Within r²SCAN shifted to the HSE06 gap+SOC, orthorhombic CsHI [Immm, orthorhombic] is found to have a refractive index in the long-wavelength limit of 1.66, an optical dielectric constant of 2.76, a RI at 589 nm of 1.70, a birefringence Δn at long wavelengths of 0.034, a Δn at 589 nm of 0.035 and an Abbe number of 26.

Within r²SCAN+rVV10 shifted to the HSE06 gap, orthorhombic C14H12Ag2N8S2 [Aea2, orthorhombic] is found to have a refractive index in the long-wavelength limit of 1.93, an optical dielectric constant of 3.73, a RI at 589 nm of 2.03, a birefringence Δn at long wavelengths of 0.562, a Δn at 589 nm of 0.694 and an energy at which direct absorption first reaches 1 per micrometre of 3.29 eV.

Within r²SCAN shifted to the HSE06 gap, tetragonal CALGO [I4mm, tetragonal] is found to have a refractive index in the long-wavelength limit of 1.93, an optical dielectric constant of 3.71, a RI at 589 nm of 1.95, a birefringence Δn at long wavelengths of 0.034, a Δn at 589 nm of 0.035 and an Abbe number of 48. Experiment gives CaGdAlO4 (I4/mmm) a refractive index of 1.916 (at 1060 nm).

tetragonal Cu5La4BaO12 [P4/m, tetragonal] was studied in r²SCAN shifted to the HSE06 gap, where its refractive index in the long-wavelength limit equals 2.43, its optical dielectric constant equals 5.91, its RI at 589 nm equals 2.64, its birefringence Δn at long wavelengths equals 0.206, its Δn at 589 nm equals 0.303 and its Abbe number equals 7.4.